First-principles data

rev-vdW-DF2 gives the band of the symmetric C-H stretch of CH3 bonded to Si (3 modes per cell) at the reacting site before the step O-SiMe3* + MgCp2 → O-Mg(C5H5)* + Si(C5H5)Me3 (earlier: SiMe3(NMe2) binds at O-H and loses NMe2 as HNMe2) on alpha-cristobalite SiO2 (101) surface carrying 4.9 × 10¹⁴ single silanols/cm² (slab model with a cell area of 1.6 nm²) an average length of the stretching bonds of 1.103 Å.

r²SCAN+rVV10 gives the band of the antisymmetric Mo-N stretch of NH bonded to three Mo (the higher in wavenumber of 2 such; one mode per cell) at the reacting site after the step NH2* → NH* + H* (earlier: NH2 is adsorbed alone) on bare Mo(110) (1.1 nm² cell) (remark: the product may have lower forms) an average length of the stretching bonds of 2.092 Å and an axial component of the bond's Cartesian interatomic force constant of 7.6 eV/Å².

PBEsol gives the band of the symmetric C-H stretch of CH3 bonded to Si (3 modes per cell) at the reacting site after the step Ge-H* + SiMe3(NMe2) → Ge-SiMe3* + HNMe2 on H–Ge(111) (one Ge–H bond per surface Ge) (slab model with a cell area of 1.2 nm²) (remark: the product may have lower forms) an average length of the stretching bonds of 1.104 Å.

PBEsol predicts that the band of the antisymmetric Si-C stretch of CH3 bonded to Si (mixed with the rock of CH3 bonded to Si; the lower in wavenumber of 2 such; one mode per cell) at the reacting site after the step SiMe3(NMe2) → SiMe3* + NMe2* on bare (10-10) facet of GaN (slab model with a cell area of 1.0 nm²) (remark: the product may have lower forms) has an average length of the stretching bonds of 1.885 Å.

rev-vdW-DF2 gives the band of the symmetric Al-C stretch of CH3 bonded to Al (mixed with the rock of CH3 bonded to Al; one mode per cell) at the reacting site after the step O-H* + AlMe3 → O-AlMe2* + CH4 on amorphous InGaZnO4 with 6.9 OH per nm² (1.2 nm² cell) (remark: one small patch, and a learned potential made the glass; the product may have lower forms) an average length of the stretching bonds of 1.978 Å.

rev-vdW-DF2 gives the band of the Si-H stretch of SiH bonded to two Si and Sn (one mode per cell) at the reacting site before the step H* + H* → H2(g) (at neighbouring atoms of two dimers in one row (Si-H and Sn-H)) on hydrogen-terminated Si(001) 2×1 surface (slab model with a cell area of 2.4 nm²) an average length of the stretching bonds of 1.505 Å.

PBEsol predicts that the band of the symmetric Ru-B stretch of B bonded to three Ru (one mode per cell) at the reacting site after the step BH3 → BH2* + H* on bare Ru(0001) (1.0 nm² cell) (remark: the product may have lower forms) has an average length of the stretching bonds of 2.071 Å.

r²SCAN+rVV10 predicts that the band of the C-O stretch of CO bonded to three Ir (one mode per cell) at the reacting site after the step CoCp(CO)2 → Co(C5H5)(CO)* + CO* on Ir(111) with no preadsorbed species (slab model with a cell area of 1.0 nm²) (remark: the product may have lower forms) has an average length of the stretching bonds of 1.194 Å and an axial component of the bond's Cartesian interatomic force constant of 71.3 eV/Å².

rev-vdW-DF2 predicts that the band of the C-O stretch of CO bonded to Ru (mixed with the C-O stretch of CO bonded to Al; the higher in wavenumber of 2 such; one mode per cell) at the reacting site after the step Ru(dmbd)(CO)3 → Ru(dmbd)(CO)2* + CO* (dmbd = 2,3-dimethylbutadiene) on bare Al(111) (1.1 nm² cell) (remark: the product may have lower forms) has an average length of the stretching bonds of 1.166 Å.

r²SCAN+rVV10 predicts that the band of the C-C stretch of CH3 bonded to C (mixed with the skeletal bend at C bonded to three C and Hf; one mode per cell) at the reacting site after the step N-H* + Hf(MeCp)2Me(OMe) → N-Hf(MeCp)2(OMe)* + CH4 on β-Si3N4(0001) with 6.0 NH2 and 6.0 NH per nm² (1.5 nm² cell) (remark: the product may have lower forms) has an average length of the stretching bonds of 1.495 Å, an axial component of the bond's Cartesian interatomic force constant of 21.9 eV/Å² and a band composition (share of the assigned motion) of 40 %.

rev-vdW-DF2 gives the band of the O-H stretch of weakly hydrogen-bonded OH bonded to Si (one mode per cell) at the reacting site after the step O-H* + Hf(NMe2)4 → O-Hf(NMe2)3* + HNMe2 on OH-functionalized 4H-SiC(0001) with one group per top-layer Si atom (slab model with a cell area of 1.0 nm²) (remark: an idealized termination; the product may have lower forms) an average length of the stretching bonds of 0.979 Å.

PBEsol predicts that the band of the antisymmetric W-O stretch of O bonded to Mo and three W (one mode per cell) at the reacting site after the step MoO2Cl* → MoO2* + Cl* (earlier: MoO2Cl2 dissociates at its bond to Cl) on W(110) with no preadsorbed species (slab model with a cell area of 1.1 nm²) (remark: other bonds also changed, which the equation doesn't show; the product may have lower forms) has an average length of the stretching bonds of 2.157 Å.

r²SCAN+rVV10 gives the band of the antisymmetric Mo-C stretch of C bonded to Mo and O (the lower in wavenumber of 2 such; 2 modes per cell) at the reacting site after the step Mo(CO)6 → Mo(CO)5* + CO on hydroxylated (-111) surface of monoclinic HfO2 with 2.3 terminal OH/nm² and 2.3 bridging OH/nm² (slab model with a cell area of 1.3 nm²) (remark: the product may have lower forms) an average length of the stretching bonds of 2.073 Å, an axial component of the bond's Cartesian interatomic force constant of 2.4 eV/Å² and a band composition (share of the assigned motion) of 64 %.